* MgY2Ni9 (space group R3m): HSE calculated Eg 0.00 eV
* ordered Sn2SiTe0.5Se0.5 (space group P-6m2, #187): r²SCAN calculated Eg 0.00 eV
* BiN2F5 (space group Immm, #71), (100) biaxial strain, ε∥ = +3%, ε⊥ = 0: rev-vdW-DF2 calculated Eg 2.13 eV
* Cd2AsN3 (space group Cmc21, #36): HSE calculated Eg 1.61 eV
* InGa3P3As (space group R3m): HSE calculated Eg 1.20 eV
* ordered In0.4Al0.2Ga0.4P0.8As0.2 (space group Cm, #8), uniaxially strained by +2.4% along [100]: DFT-LDA calculated Eg 0.83 eV
* Zr4Rh4Sb3As (space group P-43m): GGA-PBEsol calculated Eg 1.26 eV
* C10H10O4S2 (space group P-1, #2), at 2 GPa: DD-r2SCANH calculated Eg 4.97 eV